DFT results

We ran CCSD(T)//ωB97X-D3(BJ) on gaseous GeCl3I (name: trichloroiodogermane) and found that its vertical ionization energy is 10.31 eV.
We ran B2GP-PLYP-D3(BJ)//ωB97X-D3(BJ) on gaseous TaO(NH2)2 (name: diamidooxotantalum) (remark: not checked against measurements) and found that its vertical ionization energy is 7.48 eV, its adiabatic ionization energy is 7.00 eV, its vertical electron affinity is 0.74 eV, its adiabatic electron affinity is 0.82 eV and its anion vertical detachment energy is 0.83 eV.